Ni5Ta3Sb5 (C2, #5); r2SCAN; electron density of states mass: 1.8 m_e; effective density of conduction states at 300 K: 6e+19 per cm³; distance to the next conduction band: 0.09 eV; hole mass: 1.2 m_e; hole density of states mass: 2.2 m_e; effective density of valence states at 300 K: 8.4e+19 per cm³
LaTm3S6 (P21/m); r2SCAN; electron density of states mass: 0.76 m_e; effective density of conduction states at 300 K: 1.7e+19 per cm³; distance to the next conduction band: 0.65 eV; hole mass: 0.67 m_e; hole density of states mass: 0.84 m_e; effective density of valence states at 300 K: 1.9e+19 per cm³